First-principles data

A sheet of Mg2Cd2I5Cl3 (+1% biaxial strain in its plane) was studied in HSE06, where its valence band maximum below the vacuum level equals 6.8 eV.
Within PBE0@PBE, a two-dimensional structure of BiInSe2Te (remark: doubtful) is found to have a valence band maximum below the vacuum level of 6.4 eV.
Within RPBE+D3, a sheet of AgBiCl4 (on the lattice of NaBiCl4) is found to have a valence band maximum below the vacuum level of 6.1 eV.
A sheet of Sn2SSe (+3.2% uniaxial strain in its plane, at right angles to a shortest lattice vector, other dimensions held) was studied in LAK, where its valence band maximum below the vacuum level equals 4.6 eV.